formula	symmetry	theory	remark	formation energy referenced to the C2/m phases of Au8In and Cu8In [meV atom⁻¹]
InAu4Cu4	Cm	BLYP	doubtful: it includes the strain energy of another functional's geometry	-12.29